Simulation summary

We ran r2SCAN on MnCu<sub>3</sub>Au<sub>2</sub> in Fddd and found that its D(E<sub>F</sub>) with spin-orbit interaction is 0.32 per eV per atom.
When Hf2Te3 in C2/m is calculated with r2SCAN+rVV10, the D(E<sub>F</sub>) with spin-orbit interaction is 0.39 per eV per atom.
When Sr<sub>2</sub>CaSn<sub>2</sub> in C2/m is calculated with r2SCAN, the D(E<sub>F</sub>) with spin-orbit interaction is 0.22 per eV per atom.
When Cu<sub>5</sub>AgAu<sub>2</sub> in Pbam is calculated with r2SCAN, the D(E<sub>F</sub>) with spin-orbit interaction is 0.28 per eV per atom.
When La2BiAs3 in Imm2 is calculated with r2SCAN+rVV10, the D(E<sub>F</sub>) with spin-orbit interaction is 0.005 per eV per atom.
We ran r2SCAN on TlPdPuS<sub>3</sub> in Cmcm and found that its D(E<sub>F</sub>) with spin-orbit interaction is 0.28 per eV per atom.
When Cu<sub>8</sub>Au<sub>3</sub> in C2/m is calculated with r2SCAN, the D(E<sub>F</sub>) with spin-orbit interaction is 0.28 per eV per atom.
We ran r2SCAN on MgRuCuSn in F-43m and found that its D(E<sub>F</sub>) with spin-orbit interaction is 0.47 per eV per atom.
When Ca2Pd2Au15 in R-3m is calculated with r2SCAN, the D(E<sub>F</sub>) with spin-orbit interaction is 0.30 per eV per atom.
When TaNiP2 in Pnma is calculated with r2SCAN, the D(E<sub>F</sub>) with spin-orbit interaction is 0.26 per eV per atom and the cohesive energy with SOC is 5.46 eV atom⁻¹.
We ran r2SCAN on La2Pt3InAl4 in P-4m2 and found that its D(E<sub>F</sub>) with spin-orbit interaction is 0.59 per eV per atom.
We ran r2SCAN on Ba8InSn2 in Immm and found that its D(E<sub>F</sub>) with spin-orbit interaction is 0.45 per eV per atom.
We ran r2SCAN on Ti<sub>13</sub>Sn<sub>3</sub> in Amm2 and found that its D(E<sub>F</sub>) with spin-orbit interaction is 0.67 per eV per atom.
We ran r2SCAN on ZnPd2AuO6 in Cmmm and found that its D(E<sub>F</sub>) with spin-orbit interaction is 0.13 per eV per atom.
We ran r2SCAN on Tl<sub>2</sub>Mn<sub>3</sub>S<sub>6</sub> in C2/m and found that its D(E<sub>F</sub>) with spin-orbit interaction is 0.37 per eV per atom.
We ran r2SCAN on Hf3Co2Ni3 in P-62m and found that its D(E<sub>F</sub>) with spin-orbit interaction is 0.66 per eV per atom and its cohesive energy with SOC is 5.42 eV atom⁻¹.